1. ZrTi3NbN5 (space group #160), neutral Nb-on-Zr antisite defect (NbZr), 40-atom cell: PBEsol (remark: doubtful: the cell isn't fully relaxed) electronic DOS in a window of about ±0.4 eV centered on the Fermi energy 0.411 states/eV per atom
2. barium manganese tetrafluoride (BaMnF4) (space group #36), (010) face, 15.1 Å film: HSE06 (remark: not the ground state) calculated band gap Eg 4.33 eV
3. LiAlH4 (space group I41/a), (001) surface, 7.8 Å film: HSE06 calculated lowest direct bandgap 5.488 eV
4. titanium digermanide (TiGe2) (space group #180), (11-20) face, 10.6 Å film: HSE06 calculated band gap Eg 0.00 eV; vs experimental value: bulk TiGe2 (Fddd): band gap 0 eV (metallic, no gap)
5. Sr2GeO4 (space group Fddd), (010) surface, 13.0 Å film: r2SCAN calculated band gap Eg 3.21 eV
6. VMoIr6 (space group #187), neutral interstitial O (O_{i}), 24-atom cell: HISS electronic DOS in a window of about ±0.4 eV centered on the Fermi energy 0.357 states/eV per atom
7. PbSnSSe (space group #10): r2SCAN a 7.339 Å, b 4.242 Å, unit-cell edge length c 7.361 Å
8. ordered InP0.25Sb0.75 (space group #160), (11-20) face, 9.0 Å film: HSE06 E_vac − E_CBM 3.70 eV
9. PdNi3Ga3Al (space group #146), neutral vacancy on the Al sublattice (VAl), 32-atom cell: HISS electronic DOS in a window of about ±0.4 eV centered on the Fermi energy 0.323 states/eV per atom
10. TaVCrC2 (space group R3m), Si substituting for C (next to 3 Ta and 3 V), 1 in 14: MACE-MPA-0 (machine-learned potential) ΔE_sub 3.57 eV
11. La2Co2Ge2N (space group #12), (010) face, 7.9 Å film: LDA workfunction 3.90 eV
12. Pd3Tl2Se2 (space group #166), neutral vacancy on the Pd sublattice (VPd), 28-atom cell: OFR2 electronic DOS in a window of about ±0.4 eV centered on the Fermi energy 0.519 states/eV per atom
13. CaY2Ru (space group #123), (110) face, 4.8 Å film: PET-MAD-S 1.6 (machine-learned potential) surface energy σ 0.85 J m⁻²
14. disilver carbonate (Ag2CO3) (space group #11), Ni substitutional on C (NiC), 1 in 6: r2SCAN (remark: doubtful: the moment doesn't fit the electron count, so bands are partly filled on this k-mesh) net magnetic moment of the simulation cell (spin only) 3.256 μ_B, maximum site-projected spin moment 1.871 μ_B
15. Zr2Pd3NiAl2 (space group #156), (11-20) face, 10.5 Å film: HISS calculated band gap Eg 0.00 eV
16. VPd (space group #62), (100) face, 9.2 Å film: r2SCAN mean NN distance 2.629 Å, distance between the top and bottom atomic planes of the slab 7.824 Å, minimum interatomic distance 2.624 Å
17. Pb3CdSn3Te7 (space group #1), neutral Pb-on-Te antisite defect (PbTe) (site 4 of 7), 28-atom cell, from the pure elements: r2SCAN (remark: doubtful: the cells may differ in a second way, such as a distortion that only some of them made, so their differences needn't come from the stated change) formation energy E_f 1.95 eV
18. Nb2WTiC4 (space group R3m), (11-20) surface, 6.2 Å film: HSE06 (remark: doubtful: it includes the strain energy of another functional's geometry) surface energy σ 3.25 J m⁻²
19. HfSeTe (space group #216), (001) face, 10.9 Å film: LDA (remark: doubtful: the gap is so narrow that the bands may be crossed or inverted) calculated band gap Eg 0.02 eV
20. SbAt3 (space group #148), Ge substitutional on Sb (GeSb), 12.5% Ge: HSE06+D3(BJ) calculated largest spacing between adjacent energy levels near the Fermi level 1.980 eV, calculated electronic gap between occupied and empty levels 0.000 eV
21. AgInSe2O8 (space group C2/m): MACE-MPA-0 (machine-learned potential) ΔEf -0.94 eV/atom
22. Mg2FeCo3 (space group #166), neutral Co-on-Fe antisite defect (CoFe), 24-atom cell, from the pure elements: PBEsol formation energy E_f -0.10 eV
23. Ba4Bi2S (space group I4/mmm): PET-OMat-S (machine-learned potential) Voigt–Reuss–Hill shear modulus 10.41 GPa, modulus of elasticity (Hill average) 27.53 GPa, elastic stiffness coefficient c11 63.11 GPa, elastic stiffness coefficient c12 3.86 GPa, elastic stiffness coefficient c13 10.97 GPa, elastic stiffness coefficient c33 55.59 GPa
24. MgZr3Pd12 (space group P4/mmm), neutral Mg-on-Pd antisite (site 3 of 5), 32-atom cell, from the pure elements: MACE-MPA-0 (machine-learned potential) formation energy E_f 1.36 eV